Simulation summary

vacuum-separated Hf0.5Zr0.5O2 (101) slab containing 6 cation planes and constructed from the tetragonal structure (space group P42/nmc), indexed on a 3.6 × 3.6 × 5.2 Å cell, Hf and Zr in alternate planes, bare, doped with 2 Sc for Hf and 1 O vacancy per 45 Å² cell, dopants in the outermost cation layer
functional: PBEsol on r²SCAN+rVV10 geometries
remark: not checked against measurements; the doped film is only metastable
Sc dopant solution energy vs. bixbyite Sc2O3 taken in and monoclinic HfO2 expelled: -0.127 eV per Sc
change in vacuum-level offset upon doping (face nearer the dopants minus far face): -0.24 eV

C2H4 on the clean rutile TiO2(110) surface, coverage 0.87 per nm², intact
functional: r²SCAN+rVV10
closest bonding distance of adsorbate C to surface Ti: 2.93 angstrom
largest change in C-C bond length on adsorption: 0.008 angstrom
largest adsorption-induced change in C-H bond length: 0.002 angstrom

β-Ga2O3 (C2/m), vanadium (V, which isn't a vacancy) on Ga's site, charge +1, spin 1/2, on the Ga site with 6 O at a mean 2.00 Å, about Cs symmetry, nucleus: Ga with 4 O at 1.82 to 1.89 Å, 3.34 Å from the atom with the most spin, mean of 2 alike
functional: PBEsol on HSE06 geometries
remark: the sign means little, as η is near 1
⁶⁹Ga quadrupole coupling constant: 23.7 MHz

a free-standing (-111) film of 6 cation layers cut from monoclinic (P21/c) Hf0.5Zr0.5O2, Hf and Zr in alternate planes, with 2 H2O taken up on each face, doped with 2 La for Hf and 1 O vacancy per 44 Å² cell, dopants in the middle layers
functional: r²SCAN+rVV10
remark: not checked against measurements; sensitive to the arrangement of H
mean Δ bond vector, doped vs undoped, cation layer 1 from the face with the higher undoped vacuum level: 0.02 angstrom
mean Δ bond vector, doped vs undoped, cation layer 2 from the face with the higher undoped vacuum level: 0.04 angstrom
mean Δ bond vector, doped vs undoped, cation layer 3 from the face with the higher undoped vacuum level: 0.24 angstrom
mean Δ bond vector, doped vs undoped, cation layer 4 from the face with the higher undoped vacuum level: 0.64 angstrom
mean Δ bond vector, doped vs undoped, cation layer 5 from the face with the higher undoped vacuum level: 0.18 angstrom
mean Δ bond vector, doped vs undoped, cation layer 6 from the face with the higher undoped vacuum level: 0.10 angstrom

MnCl2 surface with (10-14) orientation, reaction Mn* + 2 Cl* + 2 HCOOH(g) → Mn vacancy + Mn(HCOO)2(g) + 2 HCl(g) at a top Mn atom (originally bonded to 5 Cl), 1.58 nm² cell
functional: r²SCAN+rVV10
remark: this method missed its lab check on which materials etch
energy change of the overall reaction per etched atom: 3.17 eV

Sn at the Σ7(321)[-111] symmetric tilt GB in bcc Mo, substituting for Mo, 2.69 solute atoms per nm²
functional: LAK + Landauer transport
remark: the same calculation in r2SCAN missed its lab check on pure metals' clean boundaries; may not be converged
ΔRA relative to the clean boundary: 0.197 fΩ m²
specific resistance (resistance × area): 0.998 fΩ m²
R̄: 53.3 %
Landauer conductance divided by cross-sectional area: 0.5343 ×10¹⁵ S/m²

amorphous Al2O3 with 7.2 OH per nm², C atom (bonded to H and 2 C) of intact adsorbed 2,2,6,6-tetramethyl-3,5-heptanedione (enol), coverage 0.45 per nm²
functional: PBEsol ΔSCF on r²SCAN+rVV10 geometries
remark: not checked against measurements; one small patch, and a learned potential made the glass; the surface is metastable, as it has a lower form
core-level C 1s binding-energy shift (relative to C bonded to H and 2 C in gaseous Hthd): 0.25 eV

amorphous InZnO_x (In/Zn = 1/2), O atom (bonded to 2 In and 2 Zn; 3.26 Å from the defect) at an O vacancy (charge 0; the missing O was bonded to 5 Zn; nearest metals Zn at 1.7 Å, Zn at 1.8 Å, Zn at 2.0 Å, Zn at 2.1 Å and Zn at 2.5 Å)
functional: HSE06 on r²SCAN geometries
remark: such values missed their lab check; a learned potential made the glass; it may ionize in a larger cell
¹⁷O quadrupolar coupling constant C_Q: -2.24 MHz

Sn substituting for Al at the coincidence interface of Al-terminated θ-CuAl2(001) with two sheets of graphene, one solute atom per 1.08 nm², matched at 3:20 surface cells, rotated by 15°, graphene strained by 3.5% and -0.4%
functional: rev-vdW-DF2
remark: the same calculation in r2SCAN missed its lab check; an idealized interface, with no sites tried inside the graphene
free-surface minus interface segregation energy per solute atom (Rice-Wang, negative = embrittling), with the solute on the CuAl2 fracture surface: -0.13 eV

CH3 on Al/Ni-terminated NiAl(110) with preadsorbed acac (2.4 nm⁻²), 1.64 nm² cell, acac: acetylacetonate
functional: RPBE//rev-vdW-DF2
remark: the same calculation in rev-vdW-DF2 missed its lab check on clean surfaces; the clean surface's cell may differ in width
change in adsorption energy relative to the clean surface (positive = weaker binding): 0.15 eV

Ta_Sn-doped Zn2SnO4 (P4122) at 6.25% Sn-site occupancy, 7.7×10²⁰ cm⁻³, periodic array of neutral dopants, at the undoped r2SCAN lattice, no spin-orbit coupling
functional: r2SCAN meta-GGA
remark: the same calculation in HSE06 missed its lab check
band-filling shift of the absorption edge for as many electrons in the rigid bands of the dopant-free host: 0.963 eV
optical effective mass of the undoped host in the rigid-band approximation at the same electron concentration: 0.399 m_e
unscreened plasma frequency ħω_p (rigid-band model of the undoped host, same electron density): 1.63 eV

extra tin atom in phosphosilicate glass with a 1:8 P-to-Si ratio, charge +3, Fermi level at mid-gap, mean over cells' lowest sites
functional: DD-PBE0 on r²SCAN geometries
remark: not checked against measurements; the glass is a bond-switching model; charge or spin leaves the guest in some cells
solution energy (atomic Sn reference): 1.68 eV

OH adsorbed on GaAs(110), with one OH on each top Ga and one H on each top As, coverage 0.74 per nm², intact
functional: rev-vdW-DF2//r²SCAN+rVV10
remark: not checked against measurements; the surface is metastable, as it has a lower form; at best metastable, as a reacted form is lower in r2SCAN+rVV10; a bond of the surface opens
adsorption energy, defined as E(adsorbate/surface) − E(surface) − E(free adsorbate): -1.95 eV

Re (P63/mmc), free-standing 1 nm diameter [0001] nanowire, 24 atoms per repeat
functional: r2SCAN meta-GGA
remark: not checked against measurements
energy ΔE above the bulk crystalline phase (T = 0 K): 1.227 eV/atom
effective surface energy γ_eff at 0 K (excess energy per nominal area): 3.36 J/m²

In diffusion in bulk Ru
functional: r2SCAN meta-GGA
remark: this method missed its lab check
Ea (diffusion, incl. any defect formation): 4.77 eV

Ru2Si (Pnma), freestanding [010]-oriented nanowire, 0.93 nm in diameter,, 21 atoms per repeat, as Ru14Si7
functional: r2SCAN meta-GGA
N_broken/N_bulk for bonds no longer than 2.94 Å in the ideal cut: 28 %
fraction of atoms with CN < CN_bulk in the ideal bulk-truncated structure: 76 %

an extra Na atom in amorphous HfSiO4, Fermi level at mid-gap
functional: PBEsol on r²SCAN geometries
remark: not checked against measurements; a learned potential made the glass
most stable charge state: 1 e

gaseous TeMe(NiPr2)⁻, doublet, in loosely held pieces, anion of: (diisopropylamido)(methyl)tellurium
functional: ωB97X-D3(BJ)
vibrational zero-point energy: 6.231 eV

reaction Ir(C2H4)2(Cp)* → Ir(C2H4)2* + (Cp)* on Ir(211) precovered with 7.7 CO per nm², 1.82 nm² cell
functional: rev-vdW-DF2
remark: this method missed its lab check on clean surfaces' barriers; the barrier may be too high, as the path starts above the reactants' lowest state; DFT didn't follow the whole path
activation energy (Ea) relative to the adsorbed reactant state: 2.34 eV
Ea,app (from the gas-phase reactant): 0.62 eV

Si–O bond cleavage in Si(OH)3-OSi(OH)2F (a cluster model of SiO2) by HF in aqueous solution, 3 further explicit waters, etchant at 1 mol/L, associative path
functional: ωB97M-V/SMD//B3LYP-D4
remark: this method missed its lab check; the change with temperature is unreliable
activation free energy at 80 °C (largest rise from the reactants or any earlier minimum): 58.6 kJ mol⁻¹
log10 of the Eyring rate constant per bond (s⁻¹) at 80 °C and 1 M etchant: 4.2

m-HfO2, copper–lanthanum complex (Cu_i–La_Hf), charge -2
functional: r2SCAN meta-GGA
remark: such values missed their lab check
initial-state O 1s core-level binding energy shift relative to the pristine crystal for an atom 3.3 Å from the defect center: -0.55 eV
initial-state O 1s core-level binding energy shift relative to the pristine crystal for an atom 3.4 Å from the defect center: -0.51 eV
initial-state O 1s core-level binding energy shift relative to the pristine crystal for an atom 3.5 Å from the defect center: -0.68 eV
initial-state O 1s BE shift vs. pristine bulk (one atom at 3.7 Å from the defect center, lower-valued of 2 distinct environments there): -0.54 eV
initial-state chemical shift of the oxygen 1s binding energy, referenced to the perfect lattice, for the atom with the higher value of 2 distinct kinds lying 3.7 Å from the centre of the defect: -0.33 eV
initial-state O 1s core-level binding energy shift relative to the pristine crystal for an atom 4.2 Å from the defect center: -0.25 eV

bixbyite In2O3, tin–nitrogen complex (Sn_In–N_O), charge +1, spin 1/2, on the In site with 6 O at a mean 2.18 Å, about C1 symmetry, nucleus: O with 4 In at 2.10 to 2.24 Å, 2.92 Å from the atom with the most spin
functional: HSE06 hybrid DFT
Np↑ − Np↓ in the atom's PAW sphere: 0.031 electrons

α-cristobalite SiO2(101) surface with 4.9 single silanol groups/nm², reaction O-H* + SiMe2Cl2 → O-SiMe2Cl* + HCl (first ligand exchange), 1.63 nm² cell
functional: HSE06-D3(BJ)//r²SCAN+rVV10
calculated band gap of the thin slab before the reaction step (surface states included): 7.75 eV
highest occupied orbital energy E_HOMO of the unreacted slab (vacuum level at zero): -9.20 eV
vacuum-referenced LUMO level of the slab prior to the reaction: -1.44 eV
calculated thin-slab band gap including surface states at the transition state: 6.55 eV
calculated E_gap (thin slab, incl. surface states, after reaction, any gas product removed): 7.15 eV
E_HOMO − E_vac of the slab after the reaction step with any gaseous product removed: -8.29 eV

gas-phase dissociative electron attachment e⁻ + LaEt2(NH2) → LaEt(NH2) + C2H5⁻
functional: r²SCAN-D4//ωB97X-D3(BJ)
remark: not checked against measurements
minimum energy thermochemically required for the reaction at 0 K: 2.81 eV

(100)-oriented orthorhombic Hf0.5Zr0.5O2 on amorphous SiO2, Hf atom (bonded to 6 O at 2.02 to 2.16 Å; 2.4 Å from the defect's centre; 3.9 Å into the orthorhombic Hf0.5Zr0.5O2 from the interface) at an O vacancy (charge +2; 4.5 Å into the orthorhombic Hf0.5Zr0.5O2 from the interface) in a stack
functional: HSE06 ΔSCF
remark: atoms' shifts narrowly missed their lab check; one small model of the interface; the alloy is an ordered stand-in; includes a wider rearrangement of the stack; the frozen core made Hf's shifts 21% too large in test molecules
ΔEB(Hf 4f) relative to the mean defect-free o-Hf0.5Zr0.5O2 line: 0.34 eV

SiH2I adsorbed on Ni/Si-terminated NiSi(111) precovered with 1.9 acac per nm², 1.54 nm² cell, acac: acetylacetonate
functional: rev-vdW-DF2
shortest bond from adsorbate Si to surface Si: 2.29 angstrom
shortest interfacial Si–Ni bond, adsorbate Si to surface Ni: 2.53 angstrom
shortest interfacial H–Ni bond, adsorbate H to surface Ni: 1.67 angstrom
longest intra-adsorbate Si-H bond length: 1.60 angstrom
Si–I bond distance in the adsorbate: 2.49 angstrom

C (Fd-3m), Nb on C's site, net spin 0 μB at charge +1 and 1 μB at charge 0
functional: HSE06 hybrid DFT
remark: such energies were too low in their lab check
vertical PL energy, conduction band electron captured by the defect at q = +1: 2.04 eV
vertical electron photoionization energy of the defect in charge state 0: 3.40 eV
Eem for hole capture at q = 0 (vertical, if radiative): 1.90 eV
E_abs for hole photoemission to the valence band from q = +1 (vertical): 3.26 eV

the reaction Ti(CH3)Cl3* → Ti(CH2)Cl3* + H* on Al-terminated Al3Ti(110) precovered with 7.1 CH3 per nm², 1.4 nm² cell
functional: harmonic transition-state theory on rev-vdW-DF2
remark: this method missed its lab check on clean surfaces' barriers; the layer has a lower arrangement that the search missed; the layer rearranges into a higher form than its reference, and a lower one may exist; the search may have missed a lower arrangement of the layer; the layer is metastable; a lower path may have been missed; may be too fast, as any rise to the separated fragments isn't counted
log10 of the reactive sticking coefficient at 300 °C, neglecting site blocking by the layer: -17.4

amorphous Al2O3 between TiN(001) electrodes, Ti atom (bonded to 1 H at 1.92 Å and 5 N at 2.04 to 2.16 Å; bonded to the added H; 1.9 Å into the electrode from the electrode's outer plane) at interstitial H (3.6 Å into the electrode from the electrode's outer plane) in a stack
functional: r²SCAN ΔSCF
remark: atoms' shifts narrowly missed their lab check; one small model of the interface; the stack has a lower, rebuilt form
Ti 2p binding energy shift with respect to the same atom without the defect: -0.20 eV

wurtzite-structured Ga0.67Sc0.33N(0001) thin film with rhenium (0001) top and bottom electrodes shorted together, 8 cation planes thick, ordered alloy with zigzag chains of the rarer cation, hcp Re strained to fit the film, single domain
functional: r²SCAN+rVV10
remark: the same calculation in HSE06 missed its lab check; an interface reacted
n-type SBH (polarization away from the interface): 1.56 eV
electron Schottky barrier height with polarization pointing toward the interface: 1.70 eV
p-type Schottky barrier with polarisation pointing away from the interface: 1.89 eV
hole barrier height for polarization directed toward the interface: 1.74 eV

cubic GaSb, sodium dopant on a gallium site (Na_Ga), charge -2, Na relaxed off the site, like an interstitial beside a vacancy, no free-carrier scattering, 1e20 defects/cm³
functional: PBEsol (partly with r²SCAN force constants) + T-matrix and Boltzmann transport
remark: the same calculation in r2SCAN missed its lab check on dopants that give free carriers; the defect's scattering is probably a little low; from a small supercell, whose images affect the defect strongly; the host's gap nearly or wholly closes in this functional
⟨τph-def⁻¹⟩ at 0.5 THz (IFC perturbation only): 0.59 ns⁻¹
⟨τph-def⁻¹⟩ at 1 THz (IFC perturbation only): 53 ns⁻¹
⟨τph-def⁻¹⟩ at 1.5 THz (IFC perturbation only): 80 ns⁻¹
⟨τph-def⁻¹⟩ at 2 THz (IFC perturbation only): 110 ns⁻¹
⟨τph-def⁻¹⟩ at 3 THz (IFC perturbation only): 50 ns⁻¹

amorphous InZnO_x (In/Zn = 1/3), Zn atom (bonded to 4 O; 3.42 Å from the defect) at an O vacancy holding one H (charge -1; as H on metal; the missing O was bonded to 2 In and 2 Zn; nearest metals Zn at 1.9 Å, In at 1.9 Å, Zn at 2.1 Å, In at 2.4 Å and Zn at 2.7 Å)
functional: LAK on r²SCAN geometries
remark: such values missed their lab check; a learned potential made the glass; it may ionize in a larger cell; metals trap two of the electrons, and in HSE06 such forms are almost never as stable as charge +1
⁶⁷Zn quadrupole coupling C_Q (eQV_zz/h): 16.8 MHz